DFT results

compound; system; method; remark; result
the reaction Al(CH3)3Cl* + RuCl3* → Al(CH3)2Cl* + Ru(CH3)Cl3* on Ru(0001); -; optB88-vdW//rev-vdW-DF2; "this method puts whole depositions too far uphill; a bond is so stretched that an adsorbate may be little more than its pieces"; ΔE of reaction with adsorbates at infinite separation 0.03 eV
the reaction CH3CH2CH2* → CH3CHCH2* + H* on W(110); -; RPBE//rev-vdW-DF2; not checked against measurements; ΔE of reaction with adsorbates at infinite separation -0.50 eV
dissociation step SiI3CH3(a) → CH3(a) + SiI3(a) on the Si-terminated C49-TiSi2(021) slab (bulk cell with a < c < b); -; r2SCAN+rVV10//rev-vdW-DF2; "not checked against measurements; the surface itself rearranges; an adsorbate has partly split"; ΔE of reaction with adsorbates at infinite separation -1.07 eV
reaction Mo(C2H5)Cp2Cl* + H* → MoCp2Cl* + C2H6* on Mo(110); -; rev-vdW-DF2; this method puts whole depositions too far uphill; ΔE of reaction with adsorbates at infinite separation 0.15 eV
methylated amorphous SiO2 with 2.8 × 10¹⁴ Si-CH3/cm² and 1.4 × 10¹⁴ OH/cm² (SiOCH model); reaction O-H* + RuCp2 → O-Ru(C5H5)* + CpH (RuCp2 = bis(cyclopentadienyl)ruthenium), cell footprint 1.45 nm²; optB88-vdW//r2SCAN+rVV10; "not checked against measurements; one patch of a glass that a learned potential made; the slab may have a lower form"; "reaction energy to the adsorbed products, relative to the separated reactants 0.16 eV; overall reaction energy, separated reactants to separated products 1.67 eV; desorption energy of the gaseous by-product 1.51 eV"
step in which adsorbed CH3C(O)CHCHCHCH and adsorbed O react to give adsorbed CH3C(O)CHCHCHC and adsorbed OH on Rh(211); -; optB88-vdW//rev-vdW-DF2; not checked against measurements; ΔE of reaction with adsorbates at infinite separation -0.69 eV
bare TiN(100) surface; "reaction BuNH2 → C4H10N* + H* (by N-H scission, with the H going to the surface's N; BuNH2 = butylamine), cell footprint 1.16 nm²"; rev-vdW-DF2//r2SCAN+rVV10; not checked against measurements; reaction energy to the adsorbed products, relative to the separated reactants -0.17 eV
SiH2I2* dissociation to SiH2I* + I* at the (111) surface of copper; -; optB88-vdW//rev-vdW-DF2; "not checked against measurements; an adsorbate has partly split"; ΔE of reaction with adsorbates at infinite separation -0.04 eV
splitting of surface-bound Ir(CH3C(O)CC(CH3)O)(C2H4)2 into surface-bound Ir(C2H4)2 and CH3C(O)CC(CH3)O on iridium(111); -; RPBE//rev-vdW-DF2; this method puts whole depositions too far uphill; ΔE of reaction with adsorbates at infinite separation -0.72 eV
the reaction CH3CHCH2* → CH3CHCH* + H* on Co/Si-terminated CoSi(100); -; RPBE//rev-vdW-DF2; not checked against measurements; ΔE of reaction with adsorbates at infinite separation 0.15 eV
Si(111) with every top Si atom bearing a single H; "etch step (*Si)SiF3 + HCl(g) → *SiH + SiClF3(g) (HCl breaking the last Si-Si back bond; once the site has reacted with 2 HF), simulation cell with a 1.15 nm² cross-section parallel to the surface"; RPBE//r2SCAN+rVV10; "not checked against measurements; other bonds change too"; energy change from the separated reactants to the products as adsorbed, desorption not included -0.69 eV
amorphous Si3N4 with 4.3 NH2 and 4.3 NH per nm²; "reaction N-H* + MoOF4 → N-MoOF3* + HF at a full inhibitor layer of acetic acid (bound by AcOH + NH2* → C2H3O2* + NH3; 4.3 per nm²), 1.16 nm² cell"; r2SCAN+rVV10; "not checked against measurements; its edge-sharing tetrahedra may be unusually reactive; one patch of a glass that a learned potential made; the slab has a lower form"; "reaction energy to the adsorbed products, relative to the separated reactants -0.72 eV; overall reaction energy, separated reactants to separated products -0.07 eV"
the reaction Cu(dmap)* → Cu(CH3N(CH3)CH2C(CH3)O)* + H* on Al-terminated θ-CuAl2(001); dmap: 1-dimethylamino-2-propoxide; RPBE//rev-vdW-DF2; this method puts whole depositions too far uphill; ΔE of reaction with adsorbates at infinite separation 0.61 eV
reaction between adsorbed Ir(CH3CH(CH2)CH3)(CO)3 and adsorbed atomic hydrogen giving adsorbed Ir(CO)3 and CH3CH(CH3)CH3 on the (110) surface of IrAl terminated by aluminum and iridium; -; optB88-vdW//rev-vdW-DF2; this method puts whole depositions too far uphill; ΔE of reaction with adsorbates at infinite separation -0.24 eV
surface reaction AlH(CH3)2_ads → AlH(CH3)_ads + CH3_ads at the Al/Ni-terminated (110) surface of NiAl; -; r2SCAN+rVV10//rev-vdW-DF2; this method puts whole depositions too far uphill; ΔE of reaction with adsorbates at infinite separation 0.11 eV
organosilicate glass (SiCOH) with CH3/Si = 2/3 (Si27C18O45H54 model); reaction Si-CH3 + H2O → Si-OH + CH4 of one molecule with one Si-CH3 bond, for one representative 1.84 Å Si–C bond, attacked Si coordinated by 3 O and 1 C, leaving C by 3 H and 1 Si, at 109°, 110° and 113° to the breaking bond; rev-vdW-DF2 on r2SCAN+rVV10 geometries; "the same calculation in r2SCAN+rVV10 missed its lab check on reaction energies; the glass is a bond-switching model"; reaction energy (relative to the gas-phase molecule and pristine glass, by-product in the gas phase, negative if exothermic) -1.05 eV
fluorinated (10-10) facet of wurtzite-phase ZnO carrying 11.9 F per square nanometre; ligand transfer F* + Si(CH3)3(NMe2) → NMe2* + SiF(CH3)3, which hands NMe2 to a top Zn atom (originally bonded to 4 F and 1 O), simulation cell with a 1.34 nm² cross-section parallel to the surface; ωB97M-V//r2SCAN+rVV10; "not checked against measurements; the surface is metastable, as it has a lower form"; ΔEr between separated reactants and separated products, surface in its lowest-lying structure found -1.16 eV
CH3C(CH2)(CH3)N(ads) → CH3C(CH2)CH3(ads) + N(ads) on Si-terminated TaSi2(10-12); -; r2SCAN+rVV10//rev-vdW-DF2; "not checked against measurements; the surface itself rearranges"; ΔE of reaction with adsorbates at infinite separation 0.29 eV
amorphous Al2O3 surface with an OH density of 7.2 nm⁻²; reaction OH* + OctPO3H2 → C8H18O3P* + H2O (OctPO3H2 = octylphosphonic acid), cell footprint 2.22 nm²; HSE06-D3(BJ)//r2SCAN+rVV10; "not checked against measurements; one patch of a glass that a learned potential made; other bonds change too; the path is probably at a poor site; the slab has a lower form"; "reaction energy to the adsorbed products, relative to the separated reactants -1.79 eV; overall reaction energy, separated reactants to separated products -1.30 eV; desorption energy of the gaseous by-product 0.49 eV"
amorphous TiO2 surface with an OH density of 4.1 nm⁻²; "reaction O-[C3H9Si]* + Ru(EtCp)2 → O-Ru(EtCp)* + [C3H9Si]EtCp (Ru(EtCp)2 = bis(ethylcyclopentadienyl)ruthenium) at a full inhibitor layer of (dimethylamino)trimethylsilane (bound by SiMe3(NMe2) + H* → SiC3H9* + C2H7N; 3.4 per nm²), cell footprint 1.46 nm²"; optB88-vdW//r2SCAN+rVV10; "not checked against measurements; one patch of a glass that a learned potential made"; "reaction energy to the adsorbed products, relative to the separated reactants 2.13 eV; overall reaction energy, separated reactants to separated products 3.32 eV"
the reaction HCl* + O* → OH* + Cl* on Si-terminated tetragonal MoSi2(112); -; rev-vdW-DF2; not checked against measurements; ΔE of reaction with adsorbates at infinite separation -1.68 eV
hydrogenated amorphous silicon nitride (a-SiN:H, 20 at.% H, Si44N62H26 supercell); reaction Si-N + HBr → Si-Br + H-N of one molecule with one Si-N bond, average of 2 typical bonds; r2SCAN+rVV10; "this method missed its lab check on reaction energies; the glass is a bond-switching model; many such bonds gave no path; at some sites it includes a lasting rearrangement of the glass"; net reaction energy E_rxn (reference: molecule in vacuum and empty glass matrix, negative values favorable) -0.05 eV
the reaction AlH3Cl* + TiCl3* → TiHCl3* + AlH2Cl* on Al-terminated Al3Ti(110); -; RPBE//rev-vdW-DF2; this method puts whole depositions too far uphill; ΔE of reaction with adsorbates at infinite separation -0.51 eV
COH(a) → OH(a) + C(a) on IrSi(011) (Si termination, b < a < c); -; r2SCAN+rVV10//rev-vdW-DF2; not checked against measurements; ΔE of reaction with adsorbates at infinite separation -0.56 eV
reaction Rh(CH3CH(CH2)CH3)F3* → Rh(CH3CH(CH2)CH3)F2* + F* on Al/Rh-terminated RhAl(110); -; optB88-vdW//rev-vdW-DF2; this method puts whole depositions too far uphill; ΔE of reaction with adsorbates at infinite separation -0.03 eV